First-principles data

compound, system, functional, remark, result
amorphous InGaO_x (In/Ga = 1/2), "O atom (bonded to 1 In and 2 Ga; to 2 In and 2 Ga without the defect; 1.82 Å from the defect) at an O vacancy (charge +2; the missing O was bonded to 1 In and 2 Ga; nearest metals Ga at 2.1 Å, In at 2.1 Å, Ga at 2.2 Å, Ga at 2.6 Å and Ga at 3.4 Å)", LAK on r2SCAN geometries, such values missed their lab check; a learned potential made the glass, quadrupole coupling C_Q of ¹⁷O 4.31 MHz
amorphous InGaZnO_x (In/Ga/Zn molar ratio 2/3/1), "O atom (bonded to 1 In and 2 Ga; to 1 In and 3 Ga without the defect; 3.65 Å from the defect) at interstitial H (charge -1; as a hydroxyl; nearest metals Ga at 2.3 Å, Zn at 2.5 Å, In at 2.6 Å, Ga at 3.1 Å and In at 3.1 Å)", HSE06 on r2SCAN geometries, "such values missed their lab check; a learned potential made the glass; metals trap two of the electrons, and in HSE06 such forms are almost never as stable as charge +1; includes a lasting rearrangement of the glass", quadrupole coupling C_Q of ¹⁷O 5.97 MHz
amorphous Ga-Zn oxide (Ga:Zn = 1:1), "O atom (bonded to 2 Ga and 1 Zn; 3.01 Å from the defect) at an O vacancy holding two H (charge 0; as two H on metals; the missing O was bonded to 2 Ga and 1 Zn; nearest metals Ga at 1.8 Å, Ga at 2.1 Å, Zn at 2.1 Å, Ga at 3.5 Å and Zn at 3.7 Å)", r²SCAN, such values missed their lab check; a learned potential made the glass, quadrupole coupling C_Q of ¹⁷O 6.49 MHz; field-gradient asymmetry η 0.35
amorphous InGaZnO_x (In/Ga/Zn molar ratio 2/1/1), "O atom (bonded to 2 In, 1 Ga and 1 Zn; 2.91 Å from the defect) at an O vacancy with one H 2.2 Å away (charge -1; as H on metal; the missing O was bonded to 1 In and 2 Ga; the metals nearest to the vacant site are Ga at 1.0 Å, Ga at 1.8 Å, In at 2.7 Å, In at 3.0 Å and Zn at 3.4 Å)", HSE06 on r2SCAN geometries, "such values missed their lab check; a learned potential made the glass; metals trap two of the electrons, and in HSE06 such forms are almost never as stable as charge +1; the sign means little, as η is near 1", quadrupole coupling C_Q of ¹⁷O -1.80 MHz
amorphous InGaZnO_x (In/Ga/Zn molar ratio 1/4/1), "O atom (bonded to 1 In and 3 Ga at 1.88 to 2.45 Å), defect-free, quenched sample 7", r²SCAN, such values missed their lab check; a learned potential made the glass, quadrupole coupling C_Q of ¹⁷O -3.33 MHz; field-gradient asymmetry η 0.86
amorphous GaZnO_x (Ga/Zn = 5/1), "O atom (bonded to 3 Ga; 2.15 Å from the defect) at interstitial H (charge -1; as a hydroxyl; nearest metals Ga at 2.4 Å, Ga at 2.5 Å, Zn at 2.8 Å, Ga at 2.9 Å and Ga at 3.0 Å)", HSE06 on r2SCAN geometries, such values missed their lab check; a learned potential made the glass; metals trap two of the electrons; includes a lasting rearrangement of the glass, quadrupole coupling C_Q of ¹⁷O 5.18 MHz
amorphous GaZnO_x (Ga/Zn = 2/1), "O atom (bonded to 2 Ga and 1 Zn; 3.22 Å from the defect) at an O vacancy (charge 0; the missing O was bonded to 3 Ga; nearest metals Ga at 1.4 Å, Ga at 1.6 Å, Ga at 2.0 Å, Zn at 3.4 Å and Ga at 3.5 Å)", LAK on r2SCAN geometries, such values missed their lab check; a learned potential made the glass, quadrupole coupling C_Q of ¹⁷O -4.54 MHz
amorphous GaZnO_x (Ga/Zn = 1/5), "O atom (bonded to 4 Zn; 2.84 Å from the defect) at interstitial H (charge +1; as a hydroxyl; nearest metals Zn at 2.4 Å, Zn at 2.5 Å, Zn at 2.5 Å, Zn at 2.6 Å and Zn at 2.6 Å)", HSE06 on r2SCAN geometries, such values missed their lab check; a learned potential made the glass, quadrupole coupling C_Q of ¹⁷O -1.21 MHz
amorphous InGaO_x (In/Ga = 1/5), "O atom (bonded to 1 In and 2 Ga; 2.99 Å from the defect) at an O vacancy with one H 2.9 Å away (charge -1; as H on metal; the missing O was bonded to 4 Ga; the metals nearest to the vacant site are Ga at 1.4 Å, Ga at 1.5 Å, Ga at 2.4 Å, Ga at 3.5 Å and Ga at 3.8 Å)", HSE06 on r2SCAN geometries, "such values missed their lab check; a learned potential made the glass; metals trap two of the electrons, and in HSE06 such forms are almost never as stable as charge +1", quadrupole coupling C_Q of ¹⁷O 6.27 MHz
amorphous InGaZnO_x (In/Ga/Zn molar ratio 1/3/6), "O atom (bonded to 4 Zn; 3.81 Å from the defect) at an O vacancy (charge 0; the missing O was bonded to 1 Ga and 3 Zn; nearest metals Zn at 1.5 Å, Ga at 2.2 Å, Zn at 2.4 Å, Zn at 2.6 Å and Ga at 3.1 Å)", LAK on r2SCAN geometries, such values missed their lab check; a learned potential made the glass; it may ionize in a larger cell, quadrupole coupling C_Q of ¹⁷O 2.11 MHz
low-density a-InGaZnO4 model with ρ = 5.24 g·cm⁻³, "O atom (bonded to 2 In and 2 Zn; 2.57 Å from the defect) at an O vacancy holding one H (charge -1; as H on metal; the missing O was bonded to 2 In and 1 Zn; nearest metals In at 1.5 Å, In at 1.8 Å, Zn at 2.1 Å, Ga at 3.3 Å and Zn at 3.5 Å)", HSE06 on r2SCAN geometries, "such values missed their lab check; a learned potential made the glass; it may ionize in a larger cell; metals trap two of the electrons, and in HSE06 such forms are almost never as stable as charge +1", quadrupole coupling C_Q of ¹⁷O -2.36 MHz
amorphous InZnO_x (In/Zn = 2/1), "O atom (bonded to 1 In and 2 Zn at 1.91 to 2.10 Å), defect-free, quenched sample 5", r²SCAN, such values missed their lab check; a learned potential made the glass, quadrupole coupling C_Q of ¹⁷O 3.94 MHz; field-gradient asymmetry η 0.63